Calculated properties

crystal; space group; functional; remark; m_e* [m0]
CaMg2PAs; P3m1, No. 156; GLLB-SC; -; 0.42
ZrSn3S7Se; P3m1, No. 156; AK13; -; 0.88
NbVO5; Pmn21, No. 31; rVV10; -; 1.55
ordered Rb3Au2Br0.5Cl0.5; I4/mmm, No. 139; PBEsol+D3(BJ); -; 0.28
SrTeO4; R-3m, No. 166; GGA-PBEsol; -; 0.45
Mg3Zn3S2Se2Te2; P1, No. 1; r²SCAN; -; 0.19
Ca4GeSe5; I4; r²SCAN; doubtful; 0.45
CsGeSbI6; P312, No. 149; r²SCAN+D3(BJ); -; 0.66